Crystal	Symmetry	System	Functional	Remark	E_surf [J m-2]	expt.
Ni2Pd	P-3m1	(11-20) surface plane, 3.9 Å film	MEAM (force field)	-	1.70	-
La2CdSi	Amm2	(010) surface, 6.8 Å film	LDA	doubtful: it includes the strain energy of another functional's geometry	1.14	-
NbC (niobium carbide)	F-43m	(110) surface plane, 5.1 Å film	rev-vdW-DF2	doubtful: it includes the strain energy of another functional's geometry	2.21	NbC (Fm-3m): mean surface energy 2.35 J/m²
monoclinic sodium hydroxide	-	(010) surface plane, 5.1 Å film	PBEsol	-	0.50	-
ordered Hg0.2Mg0.8Te	I-4	(100) surface plane, 15.3 Å film	PBEsol	-	0.56	-
tetragonal zirconia	-	(100) surface plane, 9.0 Å film	LAK	doubtful: it includes the strain energy of another functional's geometry	1.61	ZrO2 (tetragonal, P42/nmc): mean surface energy 0.9 J/m² (nanostructure, surface enthalpy, nanocrystalline samples, area from XRD crystallite size, oxide melt solution calorimetry)
Ni2BaAs2	C2/m	(001) surface plane, 7.8 Å film	PET-OMat-S (machine-learned potential)	-	0.48	-
ordered InAs0.5Sb0.5	P3m1	(11-20) surface plane, 4.5 Å film	SevenNet-l3i5 (machine-learned potential)	-	0.28	-
In2Ba3O6	I4/mmm	(101) surface plane, 4.1 Å film	rev-vdW-DF2	doubtful: it includes the strain energy of another functional's geometry	0.81	-
WTiC2	R-3m	(11-20) surface plane, 9.1 Å film	PBE	doubtful: it includes the strain energy of another functional's geometry	2.92	-
NbTa2C3	Immm	(001) surface plane, 18.9 Å film	PET-MAD-S 1.6 (machine-learned potential)	-	3.59	-
Sc2O3 (scandium oxide)	R-3c	(0001) surface plane, 9.4 Å film	revPBE	doubtful: it includes the strain energy of another functional's geometry	1.29	-
ordered AlP0.25As0.5Sb0.25	P3m1	(11-20) surface plane, 8.2 Å film	PET-MAD-S 1.6 (machine-learned potential)	-	0.65	-
Sr2HfRuO6	I4/m	(100) surface, 11.4 Å film	PBE	-	1.13	-
YIn2Cu3O6	C2/m	(010) surface, 5.1 Å film	PBE	doubtful: it includes the strain energy of another functional's geometry	0.83	-
CdAuMg2	Fm-3m	(110) surface plane, 9.4 Å film	RPBE	doubtful: it includes the strain energy of another functional's geometry	0.42	-